DFT results

r²SCAN ΔSCF predicts that a defect pair of a germanium-on-aluminum substitution and a beryllium-on-aluminum substitution in AlN (charge 0, atom: Be with 4 N at 1.80 to 1.92 Å, part of the defect) (remark: such values missed their lab check, which had only other elements) has a Be 1s core-level shift with respect to Be_Al in the -1 charge state of 0.57 eV.
PBEsol ΔSCF on r²SCAN geometries predicts that Be on B's site next to a vacancy of N in h-BN in P63/mmc (at the measured lattice, charge -2, atom: Be with 2 N at 1.60 Å and 2 B at 2.10 Å, part of the defect) (remark: such values missed their lab check, which had only other elements) has a Be 1s core-level shift with respect to Be_B in the -1 charge state of 0.17 eV.